Cd3Mg3Se2Te4 [P3m1] was studied in PET-MAD-S 1.6 (machine-learned potential), where its formation energy equals -0.92 eV per atom.

Zn2HfSiO6 [R3] was studied in PBEsol, where its reciprocal of the direction-averaged inverse hole effective mass equals 2.963 mₑ, its arithmetic mean of the Voigt and Reuss shear moduli equals 105.9 GPa, its Hill-averaged Young's modulus equals 273.8 GPa, its elastic stiffness constant C11 equals 413.1 GPa and its elastic stiffness constant C12 equals 175.5 GPa.

HgMg3Se4 [Pm-3m] was studied in PET-OMat-S (machine-learned potential), where its polycrystalline transverse sound velocity equals 2.470 km s⁻¹ and its Debye temperature derived from elastic moduli equals 291.6 K.

Ag2CdSSnTe3 [Cm] (uniaxially strained by -2% along [010]) was studied in PBEsol, where its lowest zone-center optical phonon frequency (negative if imaginary) equals 28.11 cm⁻¹.